Ga8Ag2Ir in C2/m, No. 12 | DFT-r2SCAN | electrons per atom (filled shells, Ir 5d) 8.1 | band centre from the Fermi level (filled shells, Ir 5d) -3.41 eV | electrons per atom (filled shells, Ag 4d) 9.7 | band centre from the Fermi level (filled shells, Ag 4d) -5.54 eV | electrons per atom (filled shells, Ga 4s) 1.1 | band centre from the Fermi level (filled shells, Ga 4s) -6.45 eV
VCa3I8 in R-3m, No. 166 | r2SCAN+U+rVV10 | electrons per atom (filled shells, V 3d) 3.7 | band centre from the valence band top (filled shells, V 3d) -0.58 eV | electrons per atom (filled shells, I 5p) 5.6 | band centre from the valence band top (filled shells, I 5p) -1.86 eV
(C2H6OS)(CH2Cl2) in P-1, No. 2 | r2SCAN+rVV10 | electrons per atom (filled shells, C 2p) 3.2 | band centre from the valence band top (filled shells, C 2p) -5.42 eV | electrons per atom (filled shells, H 1s) 0.6 | band centre from the valence band top (filled shells, H 1s) -5.64 eV | electrons per atom (filled shells, O 2p) 4.9 | band centre from the valence band top (filled shells, O 2p) -2.58 eV
CuPt3Y2Ge4 in P-4m2, No. 115 | DFT-r2SCAN | electrons per atom (filled shells, Ge 4s) 1.4 | band centre from the Fermi level (filled shells, Ge 4s) -9.34 eV | electrons per atom (filled shells, Ge 4p) 3.0 | band centre from the Fermi level (filled shells, Ge 4p) -3.93 eV
CaCu2Zn10 in Fmmm | DFT-r2SCAN | electrons per atom (filled shells, Cu 3d) 9.8 | band centre from the Fermi level (filled shells, Cu 3d) -3.40 eV | electrons per atom (filled shells, Zn 3d) 10 | band centre from the Fermi level (filled shells, Zn 3d) -7.67 eV
PaSbH2 in R-3m, No. 166 | DFT-r2SCAN | electrons per atom (filled shells, Pa 6d) 3.0 | electrons per atom (filled shells, Pa 5f) 1.7 | band centre from the valence band top (filled shells, Pa 5f) -1.40 eV | electrons per atom (filled shells, Sb 5s) 1.4 | band centre from the valence band top (filled shells, Sb 5s) -8.72 eV | electrons per atom (filled shells, Sb 5p) 3.2
Nb6EuCs2Br18 in R-3, No. 148 | r2SCAN+rVV10 | electrons per atom (filled shells, Cs 5p) 6.0 | band centre from the valence band top (filled shells, Cs 5p) -9.47 eV | electrons per atom (filled shells, Eu 5d) 1.3 | electrons per atom (filled shells, Eu 4f) 7.0 | band centre from the valence band top (filled shells, Eu 4f) -0.15 eV | electrons per atom (filled shells, Nb 4d) 3.8
RhTiMg in P4/nmm, No. 129 | DFT-r2SCAN | electrons per atom (filled shells, Ti 3d) 2.9 | band centre from the Fermi level (filled shells, Ti 3d) -1.68 eV | electrons per atom (filled shells, Rh 4d) 8.5 | band centre from the Fermi level (filled shells, Rh 4d) -2.93 eV
C3H3N3S3 in P-1 | r2SCAN+rVV10 | electrons per atom (filled shells, S 3p) 4.3 | band centre from the valence band top (filled shells, S 3p) -1.88 eV
AuCa2P in P21/m, No. 11 | DFT-r2SCAN | electrons per atom (filled shells, Au 5d) 9.8 | band centre from the valence band top (filled shells, Au 5d) -4.21 eV | electrons per atom (filled shells, P 3p) 4.8 | band centre from the valence band top (filled shells, P 3p) -1.78 eV
BaRh2In5 in Immm | DFT-r2SCAN | electrons per atom (filled shells, Ba 5p) 6.0 | band centre from the Fermi level (filled shells, Ba 5p) -13.66 eV | electrons per atom (filled shells, Rh 4d) 8.5 | band centre from the Fermi level (filled shells, Rh 4d) -2.16 eV | electrons per atom (filled shells, In 5s) 1.1 | band centre from the Fermi level (filled shells, In 5s) -5.54 eV
SnGe2As3 in C2/m | r2SCAN+rVV10 | electrons per atom (filled shells, As 4s) 1.7 | band centre from the valence band top (filled shells, As 4s) -10.79 eV | electrons per atom (filled shells, As 4p) 3.4 | band centre from the valence band top (filled shells, As 4p) -3.32 eV
Pb2SnCl8 in C2/m | r2SCAN+rVV10 | electrons per atom (filled shells, Cl 3p) 5.4 | band centre from the valence band top (filled shells, Cl 3p) -1.49 eV
Pb2Sc4N in I4/mmm, No. 139 | DFT-r2SCAN | electrons per atom (filled shells, N 2p) 4.2 | band centre from the Fermi level (filled shells, N 2p) -4.74 eV
C22H22CuN8O4 in P-1, No. 2 | r2SCAN+rVV10 | electrons per atom (filled shells, Cu 3d) 9.3 | band centre from the valence band top (filled shells, Cu 3d) -2.70 eV | electrons per atom (filled shells, C 2p) 2.6 | band centre from the valence band top (filled shells, C 2p) -5.87 eV | electrons per atom (filled shells, O 2p) 4.0 | band centre from the valence band top (filled shells, O 2p) -5.84 eV
Ga3MgCa2 in Cm, No. 8 | DFT-r2SCAN | electrons per atom (filled shells, Ga 4s) 1.3 | band centre from the Fermi level (filled shells, Ga 4s) -6.34 eV | electrons per atom (filled shells, Ga 4p) 2.9 | band centre from the Fermi level (filled shells, Ga 4p) -2.24 eV
InAuAg6 in P4/mmm, No. 123 | DFT-r2SCAN | electrons per atom (filled shells, In 5p) 2.6 | band centre from the Fermi level (filled shells, In 5p) -3.41 eV
Y2AsO in Pmmn, No. 59 | DFT-r2SCAN | electrons per atom (filled shells, O 2p) 4.9 | band centre from the Fermi level (filled shells, O 2p) -5.67 eV
Zn2AgKCl6 in C2/c, No. 15 | r2SCAN+rVV10 | electrons per atom (filled shells, K 3p) 6.0 | band centre from the valence band top (filled shells, K 3p) -12.07 eV | electrons per atom (filled shells, Ag 4d) 9.9 | band centre from the valence band top (filled shells, Ag 4d) -1.65 eV | electrons per atom (filled shells, Zn 3d) 10 | band centre from the valence band top (filled shells, Zn 3d) -5.96 eV
Ni7Ca2 in R-3m, No. 166 | DFT-r2SCAN | electrons per atom (filled shells, Ni 3d) 8.9 | band centre from the Fermi level (filled shells, Ni 3d) -1.87 eV
PtPd3La3 in Imm2, No. 44 | DFT-r2SCAN | electrons per atom (filled shells, La 5d) 2.0 | band centre from the Fermi level (filled shells, La 5d) -2.41 eV | electrons per atom (filled shells, La 4f) 0.2 | band centre from the Fermi level (filled shells, La 4f) -2.34 eV | electrons per atom (filled shells, Pd 4d) 9.3 | band centre from the Fermi level (filled shells, Pd 4d) -3.20 eV
Mg2GeS4 in I-42m | DFT-r2SCAN | electrons per atom (filled shells, Ge 4s) 1.2 | band centre from the valence band top (filled shells, Ge 4s) -9.62 eV | electrons per atom (filled shells, Ge 4p) 2.2 | electrons per atom (filled shells, S 3p) 5.0 | band centre from the valence band top (filled shells, S 3p) -1.69 eV
SnAu8Pd2 in C2/m, No. 12 | DFT-r2SCAN | electrons per atom (filled shells, Pd 4d) 9.5 | band centre from the Fermi level (filled shells, Pd 4d) -2.18 eV | electrons per atom (filled shells, Au 5d) 9.7 | band centre from the Fermi level (filled shells, Au 5d) -4.43 eV | electrons per atom (filled shells, Sn 5s) 1.7 | band centre from the Fermi level (filled shells, Sn 5s) -7.49 eV
CrAuTe4 in P2/m, No. 10 | r2SCAN+rVV10 | electrons per atom (filled shells, Au 5d) 9.5 | band centre from the Fermi level (filled shells, Au 5d) -5.28 eV | electrons per atom (filled shells, Cr 3d) 4.9 | band centre from the Fermi level (filled shells, Cr 3d) -2.55 eV | electrons per atom (filled shells, Te 5s) 1.9 | band centre from the Fermi level (filled shells, Te 5s) -11.74 eV
SnGaCo in C2/m, No. 12 | DFT-r2SCAN | electrons per atom (filled shells, Sn 5s) 1.4 | band centre from the Fermi level (filled shells, Sn 5s) -7.37 eV | electrons per atom (filled shells, Sn 5p) 2.5 | band centre from the Fermi level (filled shells, Sn 5p) -4.05 eV
Y2Ge2O7 in P-1, No. 2 | DFT-r2SCAN | electrons per atom (filled shells, Y 4d) 1.1 | band centre from the valence band top (filled shells, Y 4d) -2.75 eV | electrons per atom (filled shells, Ge 4s) 0.5 | band centre from the valence band top (filled shells, Ge 4s) -6.84 eV | electrons per atom (filled shells, Ge 4p) 1.0 | band centre from the valence band top (filled shells, Ge 4p) -3.94 eV
Sn3Pt2NiCeLa2 in Amm2, No. 38 | DFT-r2SCAN | electrons per atom (filled shells, La 5d) 2.2 | band centre from the Fermi level (filled shells, La 5d) -2.85 eV | electrons per atom (filled shells, La 4f) 0.2 | band centre from the Fermi level (filled shells, La 4f) -2.18 eV | electrons per atom (filled shells, Ce 5d) 2.2 | band centre from the Fermi level (filled shells, Ce 5d) -2.91 eV
V6Mo5Co in Immm | DFT-r2SCAN | electrons per atom (filled shells, V 3d) 3.9 | band centre from the Fermi level (filled shells, V 3d) -1.84 eV | electrons per atom (filled shells, Mo 4d) 5.4 | band centre from the Fermi level (filled shells, Mo 4d) -2.33 eV | electrons per atom (filled shells, Co 3d) 7.7 | band centre from the Fermi level (filled shells, Co 3d) -2.33 eV
W2Nb4Ta3 in C2/m, No. 12 | DFT-r2SCAN | electrons per atom (filled shells, Ta 5d) 3.9 | band centre from the Fermi level (filled shells, Ta 5d) -1.85 eV | electrons per atom (filled shells, Nb 4d) 4.3 | band centre from the Fermi level (filled shells, Nb 4d) -1.73 eV | electrons per atom (filled shells, W 5d) 5.0 | band centre from the Fermi level (filled shells, W 5d) -2.11 eV
La5SrN6 in C2/m, No. 12 | DFT-r2SCAN | electrons per atom (filled shells, La 5d) 1.6 | band centre from the Fermi level (filled shells, La 5d) -1.56 eV | electrons per atom (filled shells, La 4f) 0.2 | band centre from the Fermi level (filled shells, La 4f) -0.80 eV | electrons per atom (filled shells, N 2p) 4.0 | band centre from the Fermi level (filled shells, N 2p) -0.97 eV
LaAtBr2 in P21/m, No. 11 | r2SCAN+rVV10 | electrons per atom (filled shells, La 5d) 1.7 | electrons per atom (filled shells, La 4f) 0.2 | band centre from the valence band top (filled shells, La 4f) -1.66 eV | electrons per atom (filled shells, At 6p) 5.2 | band centre from the valence band top (filled shells, At 6p) -1.22 eV | electrons per atom (filled shells, Br 4p) 5.4
Nb4Ge2C in Pbam, No. 55 | DFT-r2SCAN | electrons per atom (filled shells, C 2p) 3.1 | band centre from the Fermi level (filled shells, C 2p) -4.38 eV